Compound & Space group & Functional & Result \\
\hline
Au5Ag & P4/mmm & DFT-r2SCAN & mean atomic volume 17.5 Å³/atom \\
CuIr3 & Cmmm & PET-OMat-S (machine-learned potential) & frequency of the lowest Γ-point optical mode (negative values denote imaginary frequencies) 58.09 cm^-1 \\